First-principles data

[r²SCAN+SOC] cubic AuLiMgSn (space group F4̄3m, No. 216), electron carriers (remark: The undoped crystal's own electrons and holes change the coefficient by 10 μV/K or more up to 10²¹ per cm³ at 300 K, up to 10²¹ at 600 K and up to 10²¹ at 900 K, and the second set's often at heavier doping and lower temperature too. Those values hang on the overlap, and on giving electrons and holes the same relaxation time. r2SCAN can close a real gap. HSE06 gives these bands no gap): thermopower S with 1e+18 carriers/cm³ at 600 K = -1 uV/K, thermopower S with 1e+19 carriers/cm³ at 600 K = -1 uV/K, thermopower S with 1e+20 carriers/cm³ at 600 K = -1 uV/K, thermopower S with 1e+21 carriers/cm³ at 600 K = -6 uV/K
[r²SCAN+SOC] cubic B₆Cs₂H₂₄LiY (space group Fm3̄, No. 202), free holes: thermopower S with 1e+18 carriers/cm³ at 600 K = 773 uV/K, thermopower S with 1e+19 carriers/cm³ at 600 K = 574 uV/K, thermopower S with 1e+20 carriers/cm³ at 600 K = 377 uV/K, thermopower S with 1e+21 carriers/cm³ at 600 K = 189 uV/K
[HSE06+SOC] BaI2 (space group P-62m), electrons: thermopower S with 1e+18 carriers/cm³ at 600 K = -500 uV/K, thermopower S with 1e+19 carriers/cm³ at 600 K = -304 uV/K, thermopower S with 1e+20 carriers/cm³ at 600 K = -129 uV/K
[HSE06+SOC] Rb3(B12H12)Br (space group R-3m), electrons: thermopower S with 1e+18 carriers/cm³ at 600 K = -474 uV/K, thermopower S with 1e+19 carriers/cm³ at 600 K = -279 uV/K, thermopower S with 1e+20 carriers/cm³ at 600 K = -110 uV/K
[HSE06+SOC] orthorhombic Ba₂MgS₃ (space group Pnma, No. 62), free holes: thermopower S with 1e+18 carriers/cm³ at 600 K = 650 uV/K, thermopower S with 1e+19 carriers/cm³ at 600 K = 452 uV/K, thermopower S with 1e+20 carriers/cm³ at 600 K = 262 uV/K, thermopower S with 1e+21 carriers/cm³ at 600 K = 106 uV/K
[HSE06+SOC] lithiotantite (LiO₈Ta₃), free holes: thermopower S with 1e+18 carriers/cm³ at 600 K = 749 uV/K, thermopower S with 1e+19 carriers/cm³ at 600 K = 551 uV/K, thermopower S with 1e+20 carriers/cm³ at 600 K = 354 uV/K, thermopower S with 1e+21 carriers/cm³ at 600 K = 167 uV/K
[r²SCAN+SOC] PbPo (space group Fm-3m), holes (remark: The undoped crystal's own electrons and holes change the coefficient by 10 μV/K or more up to 10¹⁹ per cm³ at 300 K, up to 10²⁰ at 600 K and up to 10²⁰ at 900 K, and the second set's often at heavier doping and lower temperature too. Those values hang on the overlap, and on giving electrons and holes the same relaxation time. r2SCAN can close a real gap. HSE06 gives these bands no gap): thermopower S with 1e+18 carriers/cm³ at 600 K = 52 uV/K, thermopower S with 1e+19 carriers/cm³ at 600 K = 63 uV/K, thermopower S with 1e+20 carriers/cm³ at 600 K = 121 uV/K, thermopower S with 1e+21 carriers/cm³ at 600 K = 65 uV/K
[r²SCAN+SOC] ErNiBC (space group P4/nmm), electrons (remark: The undoped crystal's own electrons and holes change the coefficient by 10 μV/K or more up to 10²¹ per cm³ at 300 K, up to 10²¹ at 600 K and up to 10²¹ at 900 K, and the second set's often at heavier doping and lower temperature too. Those values, of which some even have their sign reversed, hang on the overlap, and on giving electrons and holes the same relaxation time. r2SCAN can close a real gap): thermopower S with 1e+18 carriers/cm³ at 600 K = -4 uV/K, thermopower S with 1e+19 carriers/cm³ at 600 K = -4 uV/K, thermopower S with 1e+20 carriers/cm³ at 600 K = -3 uV/K, thermopower S with 1e+21 carriers/cm³ at 600 K = -1 uV/K
[r²SCAN+SOC] rhombohedral Ba₃Lu₄O₉ (space group R32, No. 155), free holes (remark: The holes are so heavy that they may hop rather than move in bands, which the calculation assumes): thermopower S with 1e+18 carriers/cm³ at 600 K = 817 uV/K, thermopower S with 1e+19 carriers/cm³ at 600 K = 619 uV/K, thermopower S with 1e+20 carriers/cm³ at 600 K = 421 uV/K, thermopower S with 1e+21 carriers/cm³ at 600 K = 227 uV/K
[HSE06+SOC] pyrochlore O₇Pt₂Tl₂, free holes: thermopower S with 1e+18 carriers/cm³ at 600 K = 627 uV/K, thermopower S with 1e+19 carriers/cm³ at 600 K = 429 uV/K, thermopower S with 1e+20 carriers/cm³ at 600 K = 238 uV/K, thermopower S with 1e+21 carriers/cm³ at 600 K = 94 uV/K
[HSE06+SOC] Cu2WO4 (space group P-1), holes (remark: The holes are so heavy that they may hop rather than move in bands, which the calculation assumes): thermopower S with 1e+18 carriers/cm³ at 600 K = 760 uV/K, thermopower S with 1e+19 carriers/cm³ at 600 K = 562 uV/K, thermopower S with 1e+20 carriers/cm³ at 600 K = 363 uV/K, thermopower S with 1e+21 carriers/cm³ at 600 K = 158 uV/K
[HSE06+SOC] rutile tin(IV) oxide, free holes: thermopower S with 1e+18 carriers/cm³ at 600 K = 641 uV/K, thermopower S with 1e+19 carriers/cm³ at 600 K = 443 uV/K, thermopower S with 1e+20 carriers/cm³ at 600 K = 252 uV/K, thermopower S with 1e+21 carriers/cm³ at 600 K = 103 uV/K
[r²SCAN+SOC] monoclinic Ca₅O₆Sr (space group C2/m, No. 12), free holes: thermopower S with 1e+18 carriers/cm³ at 600 K = 766 uV/K, thermopower S with 1e+19 carriers/cm³ at 600 K = 568 uV/K, thermopower S with 1e+20 carriers/cm³ at 600 K = 372 uV/K, thermopower S with 1e+21 carriers/cm³ at 600 K = 191 uV/K
[r²SCAN+SOC] orthorhombic BaCaMgP₂ (space group Cmc2₁, No. 36), free holes (remark: The undoped crystal's own electrons and holes change the coefficient by 10 μV/K or more up to 10¹⁸ per cm³ at 900 K, and the second set's often at heavier doping and lower temperature too. Those values hang on the gap, and on giving electrons and holes the same relaxation time. r2SCAN usually makes a gap too narrow. HSE06 gives these bands a gap of 1.38 eV): thermopower S with 1e+18 carriers/cm³ at 600 K = 559 uV/K, thermopower S with 1e+19 carriers/cm³ at 600 K = 363 uV/K, thermopower S with 1e+20 carriers/cm³ at 600 K = 185 uV/K, thermopower S with 1e+21 carriers/cm³ at 600 K = 67 uV/K
[HSE06+SOC] tetragonal AgCaF₆In (space group P4₂nm, No. 102), electron carriers: thermopower S with 1e+18 carriers/cm³ at 600 K = -508 uV/K, thermopower S with 1e+19 carriers/cm³ at 600 K = -312 uV/K, thermopower S with 1e+20 carriers/cm³ at 600 K = -136 uV/K
[HSE06+SOC] tetragonal Ca₃SnTe₄ (space group P4/mmm, No. 123), electron carriers: thermopower S with 1e+18 carriers/cm³ at 600 K = -486 uV/K, thermopower S with 1e+19 carriers/cm³ at 600 K = -292 uV/K, thermopower S with 1e+20 carriers/cm³ at 600 K = -138 uV/K
[HSE06+SOC] triclinic H₇Na₅O₁₈Se₄ (space group P1̄, No. 2), free holes (remark: The holes are so heavy that they may hop rather than move in bands, which the calculation assumes): thermopower S with 1e+18 carriers/cm³ at 600 K = 801 uV/K, thermopower S with 1e+19 carriers/cm³ at 600 K = 602 uV/K, thermopower S with 1e+20 carriers/cm³ at 600 K = 403 uV/K, thermopower S with 1e+21 carriers/cm³ at 600 K = 199 uV/K
[r²SCAN+SOC] Ta2O5 (space group C2/m), electrons: thermopower S with 1e+18 carriers/cm³ at 600 K = -585 uV/K, thermopower S with 1e+19 carriers/cm³ at 600 K = -389 uV/K, thermopower S with 1e+20 carriers/cm³ at 600 K = -214 uV/K, thermopower S with 1e+21 carriers/cm³ at 600 K = -97 uV/K
[r²SCAN+SOC] orthorhombic silicon(IV) sulfide (space group Ibam, No. 72), free holes: thermopower S with 1e+18 carriers/cm³ at 600 K = 716 uV/K, thermopower S with 1e+19 carriers/cm³ at 600 K = 517 uV/K, thermopower S with 1e+20 carriers/cm³ at 600 K = 320 uV/K, thermopower S with 1e+21 carriers/cm³ at 600 K = 130 uV/K
[r²SCAN+SOC] orthorhombic InLaS₃ (space group Pnma, No. 62), electron carriers: thermopower S with 1e+18 carriers/cm³ at 600 K = -588 uV/K, thermopower S with 1e+19 carriers/cm³ at 600 K = -391 uV/K, thermopower S with 1e+20 carriers/cm³ at 600 K = -201 uV/K, thermopower S with 1e+21 carriers/cm³ at 600 K = -42 uV/K
[r²SCAN+SOC] monoclinic Au₃GeP₇ (space group P2₁/m, No. 11), electron carriers (remark: The undoped crystal's own electrons and holes change the coefficient by 10 μV/K or more up to 10²⁰ per cm³ at 300 K, up to 10²⁰ at 600 K and up to 10²¹ at 900 K, and the second set's often at heavier doping and lower temperature too. Those values, of which some even have their sign reversed, hang on the overlap, and on giving electrons and holes the same relaxation time. r2SCAN can close a real gap. HSE06 gives these bands no gap): thermopower S with 1e+18 carriers/cm³ at 600 K = 8 uV/K, thermopower S with 1e+19 carriers/cm³ at 600 K = 7 uV/K, thermopower S with 1e+20 carriers/cm³ at 600 K = -4 uV/K, thermopower S with 1e+21 carriers/cm³ at 600 K = -40 uV/K
[r²SCAN+SOC] Ca3(BO3)As (space group P63/mmc), electrons: thermopower S with 1e+18 carriers/cm³ at 600 K = -672 uV/K, thermopower S with 1e+19 carriers/cm³ at 600 K = -475 uV/K, thermopower S with 1e+20 carriers/cm³ at 600 K = -290 uV/K, thermopower S with 1e+21 carriers/cm³ at 600 K = -135 uV/K
[r²SCAN+SOC] ZnInAlTeSe3 (space group P1), holes: thermopower S with 1e+18 carriers/cm³ at 600 K = 589 uV/K, thermopower S with 1e+19 carriers/cm³ at 600 K = 394 uV/K, thermopower S with 1e+20 carriers/cm³ at 600 K = 218 uV/K, thermopower S with 1e+21 carriers/cm³ at 600 K = 96 uV/K
[r²SCAN+SOC] PbSe (space group Cmcm), holes (remark: The undoped crystal's own electrons and holes change the coefficient by 10 μV/K or more up to 10¹⁹ per cm³ at 900 K, and the second set's often at heavier doping and lower temperature too. Those values hang on the gap, and on giving electrons and holes the same relaxation time. r2SCAN usually makes a gap too narrow. HSE06 gives these bands a gap of 0.88 eV): thermopower S with 1e+18 carriers/cm³ at 600 K = 587 uV/K, thermopower S with 1e+19 carriers/cm³ at 600 K = 395 uV/K, thermopower S with 1e+20 carriers/cm³ at 600 K = 208 uV/K, thermopower S with 1e+21 carriers/cm³ at 600 K = 88 uV/K
[r²SCAN+SOC] tetragonal CuP₂Sm (space group I4/mmm, No. 139), free holes (remark: The undoped crystal's own electrons and holes change the coefficient by 10 μV/K or more up to 10²¹ per cm³ at 300 K, up to 10²¹ at 600 K and up to 10²¹ at 900 K, and the second set's often at heavier doping and lower temperature too. Those values, of which some even have their sign reversed, hang on the overlap, and on giving electrons and holes the same relaxation time. r2SCAN can close a real gap. In the DFT code and without spin-orbit coupling, HSE06 gives these bands no gap): thermopower S with 1e+18 carriers/cm³ at 600 K = -5 uV/K, thermopower S with 1e+19 carriers/cm³ at 600 K = -5 uV/K, thermopower S with 1e+20 carriers/cm³ at 600 K = -6 uV/K, thermopower S with 1e+21 carriers/cm³ at 600 K = -17 uV/K
[r²SCAN+SOC] Sr6SnO8 (space group Fm-3m), electrons: thermopower S with 1e+18 carriers/cm³ at 600 K = -466 uV/K, thermopower S with 1e+19 carriers/cm³ at 600 K = -272 uV/K, thermopower S with 1e+20 carriers/cm³ at 600 K = -106 uV/K
[r²SCAN+SOC] monoclinic MoN₃Y (space group P2₁/m, No. 11), free holes: thermopower S with 1e+18 carriers/cm³ at 600 K = 724 uV/K, thermopower S with 1e+19 carriers/cm³ at 600 K = 526 uV/K, thermopower S with 1e+20 carriers/cm³ at 600 K = 330 uV/K, thermopower S with 1e+21 carriers/cm³ at 600 K = 153 uV/K
[r²SCAN+SOC] TeSe (space group P1), electrons (remark: The undoped crystal's own electrons and holes change the coefficient by 10 μV/K or more up to 10¹⁸ per cm³ at 600 K and up to 10¹⁹ at 900 K, and the second set's often at heavier doping and lower temperature too. Those values hang on the gap, and on giving electrons and holes the same relaxation time. r2SCAN usually makes a gap too narrow. HSE06 gives these bands a gap of 0.86 eV): thermopower S with 1e+18 carriers/cm³ at 600 K = -439 uV/K, thermopower S with 1e+19 carriers/cm³ at 600 K = -279 uV/K, thermopower S with 1e+20 carriers/cm³ at 600 K = -151 uV/K, thermopower S with 1e+21 carriers/cm³ at 600 K = -95 uV/K
[HSE06+SOC] Ag2HgSiTeS3 (space group Cm), electrons: thermopower S with 1e+18 carriers/cm³ at 600 K = -386 uV/K, thermopower S with 1e+19 carriers/cm³ at 600 K = -199 uV/K, thermopower S with 1e+20 carriers/cm³ at 600 K = -79 uV/K
[r²SCAN+SOC] orthorhombic ordered Ga₀.₂₅Al₀.₇₅N (space group Pmn2₁, No. 31), free holes: thermopower S with 1e+18 carriers/cm³ at 600 K = 692 uV/K, thermopower S with 1e+19 carriers/cm³ at 600 K = 495 uV/K, thermopower S with 1e+20 carriers/cm³ at 600 K = 305 uV/K, thermopower S with 1e+21 carriers/cm³ at 600 K = 159 uV/K
[HSE06+SOC] rhombohedral O₉Te₄ (space group R3̄, No. 148), free holes: thermopower S with 1e+18 carriers/cm³ at 600 K = 761 uV/K, thermopower S with 1e+19 carriers/cm³ at 600 K = 563 uV/K, thermopower S with 1e+20 carriers/cm³ at 600 K = 365 uV/K, thermopower S with 1e+21 carriers/cm³ at 600 K = 170 uV/K
[HSE06+SOC] tetragonal O₈SnZr₃ (space group I4̄2m, No. 121), electron carriers: thermopower S with 1e+18 carriers/cm³ at 600 K = -661 uV/K, thermopower S with 1e+19 carriers/cm³ at 600 K = -465 uV/K, thermopower S with 1e+20 carriers/cm³ at 600 K = -283 uV/K, thermopower S with 1e+21 carriers/cm³ at 600 K = -152 uV/K